DFT results

| Crystal | System | Functional | Effective coordination number (ECN) of Y | Average bond length of Y [Å] | Effective coordination number (ECN) of Zr | Average bond length of Zr [Å] | Effective coordination number (ECN) of O | Average bond length of O [Å] |
|---|---|---|---|---|---|---|---|---|
| Pca2₁ ZrO2 with 6.25% Y on cation sites and 3.12% H on anion sites | zero stress, one Zr30Y2O62H2 special quasirandom structure (SQS) | r²SCAN+rVV10 | 6.9 | 2.257 | 6.7 | 2.144 | 3.4 | 2.148 |